DFT results

At the r2SCAN+rVV10 level, infinite-layer SrFeO2 [P4/mmm, #123] shows a vertical energy spacing from the valence band edge to the next band below of 0.93 eV, a minimum energy separation to the next conduction band for states near the CBM of 1.24 eV and a smallest separation ΔE_min to the next band for near-edge hole states of 0.34 eV. According to an independent-particle absorption spectrum (r2SCAN, shifted to HSE06's gap), monoclinic Hg3TiTcO3F7 [Pc, #7] has a birefringence at 589 nm of 1.412, a real refractive index (589 nm) of 2.75 and a theoretical blueshift of the optical absorption onset from the electronic band gap of 0.06 eV. At the time-dependent LDA level, C15 TaBe2 shows a main EELS peak energy (TDDFT) of 21.0 eV. At the r²SCAN level, monoclinic zinc molybdenum oxide [P2/c, #13] shows a static k value of 19.8. As measured, ZnMoO4 (P-1) has a static permittivity of 8.67 (ceramic, microwave frequency).